Formula & Space group & Method & Remark & Relative energy vs. the Pm ordering with 62% heteroatomic pairs [meV per atom] \\
\hline
Al$_{3}$SiCP$_{2}$N & P1 & WC & doubtful: it includes the strain energy of another functional's geometry & 117.5 \\